[PBEsol+SOC] HfNb6Mo2, slab cut parallel to the (001) plane, thickness ≈ 9 Å, indices referred to the ordered cell, Ta substituted for the outermost Nb: average DOS within approximately ±0.2 eV of the Fermi level = 1.013 states/eV per atom
[r2SCAN+D3(BJ)-ATM] Mg4ZnSn3(110) surface in P4/mmm, film 6.8 angstroms in thickness: average DOS within approximately ±0.2 eV of the Fermi level = 0.393 states/eV per atom
[mBEEF] Zr2TaSe6 in C2/m: average DOS within approximately ±0.2 eV of the Fermi level = 0.325 states/eV per atom
[GGA-PBEsol] Nb2Mo2CN3(110) surface in P2/m, film 12.7 angstroms in thickness: average DOS within approximately ±0.2 eV of the Fermi level = 0.500 states/eV per atom
[GGA-PBEsol] MnFe2Ni3(100) surface in P4/nmm, film 7.0 angstroms in thickness: average DOS within approximately ±0.2 eV of the Fermi level = 1.144 states/eV per atom, near-EF spin polarization = -38.57 %, largest on-site spin moment = 3.815 μ_B
[r²SCAN] Mg2Tl(10-10) surface in P-62m, film 14.1 angstroms in thickness (remark: doubtful): average DOS within approximately ±0.2 eV of the Fermi level = 0.297 states/eV per atom
[DFT-LDA] Ag2Al in P21/m: average DOS within approximately ±0.2 eV of the Fermi level = 0.273 states/eV per atom
[MS2] Te in Pm-3m, (110) surface, 8.9 Å film: average DOS within approximately ±0.2 eV of the Fermi level = 0.735 states/eV per atom
[DFT-LDA] Fe2Ir3Zn in P4/mmm: average DOS within approximately ±0.2 eV of the Fermi level = 0.939 states/eV per atom, near-EF spin polarization = 2.27 %, largest on-site spin moment = 1.691 μ_B
[AM05] V7Ru(100) surface in I4/mmm, film 10.5 angstroms in thickness: average DOS within approximately ±0.2 eV of the Fermi level = 1.148 states/eV per atom
[WC] Y3Rh2PdIn3 in P-62m: average DOS within approximately ±0.2 eV of the Fermi level = 0.674 states/eV per atom
[HSE] CrPdP(10-10) surface in P-62m, film 21.9 angstroms in thickness: average DOS within approximately ±0.2 eV of the Fermi level = 0.172 states/eV per atom, near-EF spin polarization = 7.10 %, largest on-site spin moment = 3.579 μ_B